According to r2SCAN+rVV10 on rev-vdW-DF2 geometries, an ordered monolayer of the phosphonic acid C6H7O3P (R-PO(OH)2 → RPO3H* + ½ H2, R = phenyl) on bare NiAl(110) (remark: this kind of calculation missed its lab check) has a packing density with the lowest energy per molecule (out of 3.46 and 4.33) of 4.33 molecules/nm².
At the optB88-vdW on rev-vdW-DF2 geometries level, an ordered monolayer of the amine C10H6F17N (R-NH2 → RNH2*, R = 1H,1H,2H,2H-perfluorodecyl) on uncovered (110) surface of TiO$_{2}$ with the rutile structure (remark: this kind of calculation missed its lab check; sensitive to the slab's thickness) shows a packing density with the lowest energy per molecule (out of 2.09, 2.61 and 3.49) of 2.61 molecules/nm².
At the optB88-vdW on rev-vdW-DF2 geometries level, an ordered monolayer of the amine C4H11N (R-NH2 → RNH2*, R = butyl) on bare β-Mo$_{2}$N-type tetragonal W$_{2}$N(001) (remark: this kind of calculation missed its lab check) shows a packing density with the lowest energy per molecule (out of 3.64 and 5.46) of 3.64 molecules/nm².
According to BEEF-vdW on rev-vdW-DF2 geometries, an ordered monolayer of the phosphonic acid C12H27O3P (R-PO(OH)2 → RPO3* + H2, R = dodecyl) on bare Rh(111) (remark: this kind of calculation missed its lab check) has a packing density with the lowest energy per molecule (out of 3.22, 4.02 and 4.6) of 4.02 molecules/nm².